1. Ga on Hf's site near the interface of amorphous HfO2 on amorphous InGaZn4O7, 2.1 Å into the amorphous HfO2 from interface 2, at a site bonded to 8 O: TASK (remark: one site in one model; shallow levels aren't counted) stable charge state at the VBM of amorphous InGaZn₄O₇ 2 e, stable defect charge for the Fermi level at the bottom of the conduction band of amorphous InGaZn₄O₇ -1 e